When Mg4Rh3PtAl (I4mm) is calculated with DFT (r2SCAN), the mean atomic volume is 15.2 Å³/atom.
When wurtz-stannite SnCdAg2S4 is calculated with DFT (r2SCAN), the theoretical density is 4.85 g/cm^3, the energy above the lowest-energy combination of other phases is -9 meV/atom and the atomisation energy per atom is 3.19 eV atom⁻¹. When SnCdAg2S4 (orthorhombic, Cmc21) is measured, the density is 4.9521 g/cm³ (X-ray density).
We ran hybrid DFT (HSE06) on Cr2BiLiO8 (I-4) and found that its computed E_g^dir is 2.92 eV.
We ran r2SCAN on GaAs doped to 10^19.3 cm⁻³ with carbon and heat-treated at 400 °C following growth at 500 °C in 10^−1 bar of hydrogen with the anion chemical potential a fraction 0.2 of the way from the anion-poor to the anion-rich limit and found that its log₁₀ of the valence-band hole concentration in cm⁻³ is 18.72 and its supersaturation (μ − μ_sat) is 1.48 eV.